Calculated properties

[r²SCAN+U+rVV10] orthorhombic Sr2Fe2O5 (Ima2): formation energy = -2.4 eV/atom [experiment: formation enthalpy = -509.6 kcal/mol (298 K)]
[r²SCAN+rVV10] BiAlTeO6 (P312): formation energy = -1.9 eV/atom
[DFT (r2SCAN)] monoclinic Cu2ZnSiTe2S2 (C2): formation energy = -0.4 eV/atom
[rev-vdW-DF2] rhombohedral CaZr(BO3)2 (R-3): formation energy = -3.1 eV/atom
[r²SCAN+rVV10] trigonal NaInCl3 (P-31m): formation energy = -1.6 eV/atom
[DFT (r2SCAN)] hexagonal ZrGeSi (P-6m2): formation energy = -0.1 eV/atom
[hybrid DFT (HSE06)] monoclinic Ba2ZnO3 (C2/c): formation energy = -2.3 eV/atom
[hybrid DFT (HSE06)] cubic MgMo2O4 (Fd-3m): formation energy = -2.0 eV/atom
[r²SCAN+rVV10] trigonal SrCd2Sb2 (P-3m1): formation energy = -0.6 eV/atom
[DFT (r2SCAN)] orthorhombic Ti6MoCo5 (Immm): formation energy = -0.4 eV/atom
[DFT (r2SCAN)] hexagonal Hf2Fe3Si (P6_3/mmc): formation energy = -0.5 eV/atom
[DFT (r2SCAN)] rhombohedral LiScO2 (R-3m): formation energy = -3.2 eV/atom
[DFT (r2SCAN)] HfTi2C3 (Immm), no spin: formation energy = -1.0 eV/atom
[r²SCAN+rVV10] tetragonal AgCd2AlSe4 (I-42m): formation energy = -0.7 eV/atom
[r²SCAN+rVV10] In2SbP (I-42d): formation energy = -0.3 eV/atom
[DFT (r2SCAN)] rhombohedral Fe3Al13 (R3c): formation energy = -0.2 eV/atom